DFT results

When [Hf(OH)<sub>4</sub>(H<sub>2</sub>O)<sub>2</sub>](aq) + C<sub>4</sub>H<sub>6</sub>O<sub>5</sub> ⇌ [Hf(C<sub>4</sub>H<sub>3</sub>O<sub>5</sub>)(OH)(H<sub>2</sub>O)<sub>3</sub>](aq) + 2 H<sub>2</sub>O (ligand, in any protonation state: L-malate) is calculated with PBE0-D3(BJ)/SMD//B3LYP-D4 with 12 explicit outer waters (remark: not checked against measurements, and ωB97M-V/SMD's mean absolute error on binding constants is 2.5 log units), the log K at 25 °C is 11.9.
When the band of the Si-C stretch of CH3 bonded to Si (one mode per cell) at the reacting site after the step SiH3CH3(g) → SiH2CH3* + H* (at the two atoms of one dimer (bare Si and bare Si)) on clean Si(001)-(2×1) surface (computational cell 2.4 nm² in area) is calculated with rev-vdW-DF2 (remark: not checked against measurements; the product may have lower forms), the IR intensity per cell from the dynamic dipole normal to the surface is 17 km/mol.
We ran r²SCAN on HSE06 geometries on the Fe<sub>Ga</sub>–Sn<sub>Ga</sub> complex in wurtzite gallium mononitride (charge 0, spin 2, about Cs symmetry, nucleus: Ga with 4 N at 1.90 to 1.97 Å, 3.2 Å from the atom with the most spin, mean of 2 alike) and found that its nuclear quadrupole coupling constant (NQCC) of gallium-69 is -11.3 MHz and its ∫(ρ↑ − ρ↓) dV over the atom's Voronoi cell is 0.008 electrons.
We ran HSE06 on the C<sub>Si</sub>–Ge<sub>Si</sub> complex in beta-trisilicon tetranitride (P6<sub>3</sub>/m, no. 176) (charge -1, spin 1/2, about C1 symmetry, nucleus: Si with 4 N at 1.73 to 1.77 Å, 2.99 Å from the atom with the most spin) (remark: the isotropic part lacks core polarization) and found that its ²⁹Si A-tensor principal component of least magnitude is -70.8 MHz, its intermediate-magnitude principal value of the ²⁹Si hyperfine tensor is -70.9 MHz and its largest-magnitude principal value of the ²⁹Si hyperfine tensor is -83.4 MHz.
We ran HSE06 on N on O's site next to Ti on Hf's site in HfZrO4 (Pc) (an ordered alloy, in its lowest form at each charge) (remark: not checked against measurements) and found that its lowest diagonal component of the elastic dipole tensor in its principal axes, for charge state -1 and a Fermi level at the valence band edge (positive if it swells the crystal) is -4.2 eV, its middle eigenvalue of the elastic dipole tensor, charge state -1, E<sub>F</sub> at the valence band maximum (positive for lattice expansion) is -2.4 eV and its largest principal value of the elastic dipole tensor in charge state -1 with the Fermi level at the VBM (positive for lattice expansion) is 1.7 eV.
We ran HSE06 on Si<sub>La</sub> in hexagonal lanthanum sesquioxide (P-3m1, no. 164) (total magnetic moment 1 μB for q = 0 and 0 μB for q = -1, metastable configuration at q = 0) (remark: one charge is never the lowest (negative U); the host also self-traps holes; such energies were too low in their lab check) and found that its classical (Franck-Condon) emission energy for radiative hole capture at charge -1 is 2.21 eV and its optical ionization energy (vertical) for hole detrapping from charge 0 is 4.91 eV.
We ran PBEsol on rescaled r²SCAN geometries on a single B atom inserted into amorphous W<sub>2</sub>N (in one cell, at the most stable site, with nearby atoms W 2.23, W 2.23, W 2.24, W 2.25, W 2.29, W 2.36, W 2.53 Å away, without zero-point energy) (remark: not checked against measurements; a learned potential made the glass) and found that its solution energy at the most stable site per atom, relative to α-rhombohedral B is -2.09 eV.
We ran B3LYP-D4/C-PCM on the second transition state in the aqueous oxidation of the Ge-Ge bond of GeH(OH)2-GeH3 (a cluster model of germanium) by ClO⁻ (3 further explicit waters, etchant at 1 mol/L, multistep oxidation; at this point: Ge-O forms, Ge-Ge breaks and O-Cl breaks) and found that its length of the Ge–Ge bond to the leaving group is 2.571 Å and its magnitude of the imaginary frequency ν‡ is 398 cm⁻¹.